LDA run on antiparallel bilayer of InSe midway between AbbA BaaB and AbbA CbbC stacking, stacking order: bottom → top, anions: uppercase (remark: not checked against measurements) finished: energy relative to AbbA BaaB stacking = 16.95 meV per unit cell, interlayer spacing between the facing atomic planes = 3.041 Å
LDA run on bilayer of GaSe-type In2SSe (Se-In-In-S from the bottom) on InSe midway between AbbA BaaB and AbbA CbbC stacking, stacking sequence read from the bottom up, capital letters denote anions, lattice-matched by strain (remark: not checked against measurements) finished: energy relative to AbbA BaaB stacking = 16.89 meV per unit cell, interlayer spacing between the facing atomic planes = 3.046 Å, electrostatic potential step (vacuum above minus below) = -202.4 mV
optB86b-vdW run on antiparallel bilayer of GaSe-type AlTe on InSe midway between AbbA BaaB and AbbA CbbC stacking, stacking sequence read from the bottom up, capital letters denote anions, lattice-matched by strain (remark: not checked against measurements; sensitive to the choice of valence shells) finished: energy relative to AbbA BaaB stacking = 16.30 meV per unit cell, interlayer spacing between the facing atomic planes = 3.367 Å
rev-vdW-DF2 run on antiparallel bilayer of GaSe midway between AbbA BaaB and AbbA CbbC stacking, stacking order: bottom → top, anions: uppercase (remark: not checked against measurements; sensitive to the choice of valence shells) finished: energy relative to AbbA BaaB stacking = 12.61 meV per unit cell, interlayer spacing between the facing atomic planes = 3.334 Å